| formula | space group | case | method | remark | result |
|---|---|---|---|---|---|
| As2O5 | P212121 | W on As's site, site 4a at 0.12 0.65 0.9 | r²SCAN with HSE06 band edges | further charges may be stable | (+/0) defect level above the top of the valence band 2.90 eV; (+/0) defect level below the bottom of the conduction band 0.86 eV |
| AgAlSe2(110) (I-42d)/Si(111) (Fd-3m) junction | - | - | r²SCAN+rVV10 | - | W_sep 1.26 J m⁻²; interface dipole (ID) -0.04 eV |
| quartz-type GeO2 | - | vacancy-vacancy pair (V_O–V_O) | HSE | - | net spin magnetic moment ms at defect charge -2 0 Bohr magnetons |
| K2NpI2Cl4 | C2/m | - | r²SCAN+rVV10 shifted to the HSE06 gap | - | refractive index at 589 nm nearly normal to the ac plane 1.83; principal refractive index at 589 nm (axis inclined 14° to c) 1.85; refractive index at 589 nm for light polarized at 48° to a 1.97 |
| MnCo2 | C2/m | - | r²SCAN + spin-orbit coupling | - | orbital magnetic moment of manganese with spins along the b axis 0.016 Bohr magnetons; μ_orb of Mn (spins ∥ [1 0 −0.29]) 0.017 Bohr magnetons |
| CaBi2O6 | P-31m | hole carriers | HSE06 + spin-orbit coupling | The holes are so heavy that they may hop rather than move in bands, which the calculation assumes | maximum PF/τ at 300 K 17 ×10¹⁰ W/(m K² s); maximum PF/τ at 600 K 25 ×10¹⁰ W/(m K² s); maximum PF/τ at 900 K 28 ×10¹⁰ W/(m K² s) |
| Sr3Pd2Au | Cmmm | - | r²SCAN | - | absolute value of the nuclear quadrupole coupling constant of gold 18.3 MHz; frequency of the uppermost Au NQR line 9.94 MHz |
| polar orthorhombic HfO2 | Pca21 | Ag incorporated on the Hf sublattice (Ag_Hf) | r²SCAN with HSE06 band edges | - | ZPL for capture of a valence-band hole (initial charge state -3) 3.05 eV; structural relaxation energy after a defect of charge -3 captures a hole 0.95 eV; ⟨ħω⟩ (h⁺ capture, initial q = -3) 58 meV; PL peak position for radiative hole capture by the -3 charge state 2.10 eV; free-to-bound emission linewidth at 300 K (hole capture in charge state -3) 0.61 eV |
| In7Bi | I4/mmm | - | r²SCAN | - | convex hull distance ΔE_hull 65 meV atom⁻¹ |
| α-Zr(SO4)2 | - | for T = 300 K | r²SCAN | - | b-axis lattice thermal conductivity of a single 100 nm grain 1.7 W/(m·K); c-axis lattice thermal conductivity of a single 100 nm grain 1.1 W/(m·K) |
| anorthite (CaAl2Si2O8) | P-1 | Si-on-Al antisite (Si_Al), 2i site, fractional coordinates 0.38, 0.43, 0.81, growth regime where this defect forms most readily | r²SCAN with HSE06 band edges | - | formation energy with the Fermi level at midgap -0.84 eV |
| HfTiZn3 | Cmcm | - | r²SCAN | - | Curie-Weiss temperature θCW 32 K |
| RbAuBr6 | P-1 | - | r²SCAN+rVV10 | - | absolute value of the nuclear quadrupole coupling constant of gold 76.1 MHz; frequency of the uppermost Au NQR line 43.6 MHz |
| CoNb2O6 | Pbcn | - | DFT-LDA | in its own antiferromagnetic order | magnetization M 0.00 μ_B/atom |
| Rb6Si2O7 | P21/c | for T = 300 K | r²SCAN | - | four-phonon share of heat-carrying phonon scattering in per cent 11; wave-like tunneling share of κL in percent 34 |
| V3WIr4 | Pmmm | - | r²SCAN | - | W-site Vzz 1.85 ×10²¹ V/m²; (Vxx − Vyy)/Vzz at the W site 0.22 |
| Cr2IrAl2B2 | Cmmm | - | r²SCAN + spin-orbit coupling | - | orbital magnetic moment of iridium with spins along the b axis 0.001 Bohr magnetons; orbital moment μL of Ir for spins parallel to the c axis 0.002 Bohr magnetons |
| LaAuAsF | P4/nmm | 197Au Mössbauer spectrum | r²SCAN | - | gold quadrupole splitting Δ -0.02 mm/s; Au-site Vzz -0.23 ×10²¹ V/m²; (Vxx − Vyy)/Vzz at the Au site 0.00 |
| Ba2TiSnO6 | Fm-3m | electrons as charge carriers | HSE06 + spin-orbit coupling | - | maximum PF/τ at 300 K 19 ×10¹⁰ W/(m K² s); maximum PF/τ at 600 K 45 ×10¹⁰ W/(m K² s); maximum PF/τ at 900 K 61 ×10¹⁰ W/(m K² s) |
| B6C | R-3m | hole carriers | HSE06 + spin-orbit coupling | - | 600 K Seebeck coefficient when doped to 1e+18 carriers per cubic centimeter 3 uV/K; 600 K Seebeck coefficient when doped to 1e+19 carriers per cubic centimeter 29 uV/K; 600 K Seebeck coefficient when doped to 1e+20 carriers per cubic centimeter 216 uV/K; 600 K Seebeck coefficient when doped to 1e+21 carriers per cubic centimeter 165 uV/K |
| K2AmTeO6 | Fm-3m | - | r²SCAN | - | formation energy from the elements -2.03 eV/atom |
| AgCuInGaTe4 | I-4 | - | r²SCAN+rVV10 and r²SCAN | - | effective mass of the hole polaron 0.32 mₑ |
| ZrAgAu | P-6m2 | 197Au Mössbauer parameters | r²SCAN | - | gold quadrupole splitting Δ 1.83 mm/s; Au-site Vzz 17.2 ×10²¹ V/m²; (Vxx − Vyy)/Vzz at the Au site 0.00 |
| Rb4LaNp3O12 | C2/m | - | r²SCAN+U | - | convex hull distance ΔE_hull 16 meV atom⁻¹ |
| GaN | - | Eu incorporated on the Ga sublattice (Eu_Ga) | HSE | - | (0/-) defect level above the top of the valence band 3.09 eV; (0/-) defect level below the bottom of the conduction band 0.11 eV |
| Bi2Ge2Te5 | R3m | electrons as charge carriers | r²SCAN + spin-orbit coupling | The undoped crystal's own electrons and holes change the coefficient by 10 μV/K or more up to 10²⁰ per cm³ at 300 K, up to 10²⁰ at 600 K and up to 10²¹ at 900 K, and the second set's often at heavier doping and lower temperature too. Those values, of which some even have their sign reversed, hang on the overlap, and on giving electrons and holes the same relaxation time. r2SCAN can close a real gap. HSE06 gives these bands no gap | maximum PF/τ at 300 K 12 ×10¹⁰ W/(m K² s); maximum PF/τ at 600 K 26 ×10¹⁰ W/(m K² s); maximum PF/τ at 900 K 30 ×10¹⁰ W/(m K² s) |
| BaSr3Pt | I4mm | - | r²SCAN+rVV10 | - | Pt-site Vzz 7.81 ×10²¹ V/m²; (Vxx − Vyy)/Vzz at the Pt site 0.00 |
| K8Br4Cl3 | C2/m | - | r²SCAN+rVV10 | - | convex hull distance ΔE_hull 34 meV atom⁻¹; cohesive energy (E_coh) 3.09 eV/atom; density 2.31 g/cc |
| Ge(111)/Yb3Ge5 interface | - | - | r²SCAN | - | interfacial energy γ 0.53 J m⁻² |
| Rb3TlOs2O8 | P-3m1 | 189Os Mössbauer parameters | r²SCAN | - | Os Mössbauer quadrupole coupling constant e²qQ -1.77 mm/s; Os-site Vzz -2.48 ×10²¹ V/m²; (Vxx − Vyy)/Vzz at the Os site 0.12 |
| EuMgRuH6 | F-43m | - | r²SCAN+U | - | mean-field ordering temperature 18 K; Curie-Weiss temperature θCW 18 K |
| Mn2IrGa | P4/mmm | - | r²SCAN | - | Ir-site Vzz -24.1 ×10²¹ V/m²; (Vxx − Vyy)/Vzz at the Ir site 0.00 |